| Compound | Space group | System | Functional | Result |
|---|---|---|---|---|
| Si2Te | No. 2 | - | r²SCAN+D4 | modulus of elasticity in shear 22 GPa; Young's modulus 53 GPa |
| YAl | No. 63 | - | PBEsol | cell volume per atom 24 Å^3/atom |
| TiMoB2 | No. 38 | (001) face | BEEF-vdW, on RPBE's structures | H adsorption energy (BEEF-vdW) -0.61 eV; Cl adsorption energy (BEEF-vdW) -2.62 eV; hydrogen adsorption energy minus chlorine adsorption energy with the BEEF-vdW functional 2.01 eV |
| Na2Pb3S4 | C2/m | - | HSE06+D3 | calculated smallest direct gap 1.97 eV; mass per unit volume 5.82 g/cm3; energy relative to the most stable decomposition products 54 meV atom⁻¹ |